Simulation summary

When a surface Rh atom (bonded to 9 Rh, and to N of the adsorbate; 0.2 Å above the adsorbate-free surface's top heavy atom) beside reacted N2O (split into N2 (on Rh) and O (on Rh)) on adsorbate-free Rh(111) (adsorbate coverage of 1.01 per nm²) is calculated with r2SCAN ΔSCF on r2SCAN+rVV10 geometries (remark: other products may be lower), the Rh 3d5/2 BE (vs. E$_F$, one-point calibration to experiment) is 307.34 eV, the Rh 3d5/2 CLS relative to the substrate component is 0.12 eV, the initial-state contribution to the Rh 3d5/2 core-level shift relative to the substrate peak is -0.09 eV and the final-state relaxation term in BE(Rh 3d5/2) − BE(substrate Rh 3d5/2) is 0.21 eV.